Computed values

Calculations on NbCl5 adsorbate on the (0001) surface of α-quartz SiO2 with a geminal silanol coverage of 9.7 per nm² (coverage 0.70 per nm², intact) with r2SCAN+rVV10 (remark: this method missed its lab check) yield an adsorption energy (negative if bound) of -0.95 eV.
Calculations on HCHO on Ru(0001) bearing a (2×2) quarter layer of O at hcp sites (coverage 0.99 per nm², intact) with vdW-DF2 (remark: not checked against measurements) yield an adsorption energy (negative if bound) of -0.55 eV.
With ωB97M-V//r2SCAN+rVV10, we obtain for SiH(NMe2)3 adsorbed on hydroxylated bixbyite Y2O3(111), with 3.1 bridging OH per nm² (coverage 0.52 per nm², intact) (remark: not checked against measurements) an adsorption energy (negative if bound) of -1.36 eV.
With r2SCAN+rVV10, we obtain for Si2H6 bound to hydroxylated monoclinic ZrO2(-111), areal density of bridging OH 4.5/nm² (coverage 0.75 per nm², intact) (remark: not checked against measurements; a bond of the surface opens) an adsorption energy (negative if bound) of -0.83 eV.